DFT results

compound & symmetry & case & expt. & theory & result \\
\hline
rhombohedral Al3In5Sb8 & R3m & - & - & PET-MAD-S 1.6 (machine-learned potential) & lowest optical phonon at the zone centre (negative if imaginary) 20.06 cm⁻¹ \\
antiperovskite Fe4N & - & - & saturation moment per atom 1.78 μB (0 K, absolute saturation) & rev-vdW-DF2 & magnetic moment 1.9 μB per atom \\
orthorhombic AlB4N5 & Imm2 & -1% isotropic strain within the (001) plane & - & PBEsol & lowest optical phonon at the zone centre (negative if imaginary) 288.2 cm⁻¹; mean lattice thermal conductivity at 300 K 218.6 W/(m K); mean lattice thermal conductivity at 300 K with a single isotope of each element 249.5 W/(m K) \\
tetragonal CdZn8 & I4/mmm & - & - & PBEsol & lowest optical phonon at the zone centre (negative if imaginary) 57.31 cm⁻¹ \\